Calculated properties

Within r2SCAN meta-GGA, α-lithium alanate (remark: the crystal is unstable) is found to have a ΔE for H2 release of 0.06 eV per molecule.